Simulation summary

r2SCAN+U run on LaCo3O6 in C2/m finished: principal EFG component Vzz at the La site = -28.4 ×10²¹ V/m², EFG asymmetry (La) = 0.00, La quadrupolar coupling magnitude = 141 MHz, highest-frequency La NQR line = 30.3 MHz
DFT (r2SCAN) run on BaAu2Sn2 in P4/nmm finished: CIE L* = 77, CIELAB a* = 3, CIE b* = 2, chroma (C*ab) = 3
DFT (r2SCAN) run on SrInGa in Imm2 finished: DOS at EF = 0.21 per eV per atom
DFT (r2SCAN) run on Sr2MgIn3Ga4 in P-4m2 finished: number of electrons in occupied 4p states per Ga atom = 2.5, barycentre of the filled part of the Ga 4p band referenced to the Fermi energy = -2.67 eV
DFT (r2SCAN) run on La12ScSn3 in P4/mmm finished: number of electrons in occupied 5s states per Sn atom = 1.4, barycentre of the filled part of the Sn 5s band referenced to the Fermi energy = -7.08 eV, number of electrons in occupied 5p states per Sn atom = 2.9, barycentre of the filled part of the Sn 5p band referenced to the Fermi energy = -1.86 eV
DFT (r2SCAN) run on RaCeN2 in P6_3/mmc finished: formation energy relative to the convex hull = 0.0 meV/atom, energy of cohesion = 4.88 eV atom⁻¹, ρ = 8.49 g/cm³, energy of formation including the spin-orbit interaction = -1.133 eV atom⁻¹
r2SCAN+rVV10 shifted to the HSE06 gap run on Tl2SeBr2Cl4 in I4/mmm finished: long-wavelength refractive index = 2.42, electronic part of the relative permittivity (εel) = 5.83, real part of the complex refractive index at 589 nm = 2.63, birefringence Δn at long wavelengths = 0.155, birefringence at 589 nm = 0.276, Vd = 7.1
DFT (r2SCAN) run on FeNi9Pt2 in P4/mmm finished: unscreened plasma frequency = 5.53 eV, Fermi-surface rms average of vF = 3.74 ×10⁵ m/s, product of resistivity and mean free path = 8.61 ×10⁻¹⁶ Ω m², smallest principal plasma frequency = 5.36 eV, ħω_p (max) = 5.61 eV, figure of merit ρλ along the optimal transport axis = 7.82 ×10⁻¹⁶ Ω m²